isolated Ti(ads) at step B (triangular microfacet) of Pd(111)
functional: GGA-PBEsol
remark: the adatom is metastable, as it's lower once it enters or rearranges the surface; the program warned about an electronic state
distance to the nearest Pd atom at the step's foot: 2.35 Å
atoms-in-molecules (Bader) charge at the step foot: 1.34 e
magnitude of the Hirshfeld-partitioned spin moment at the step foot: 0.00 Bohr magnetons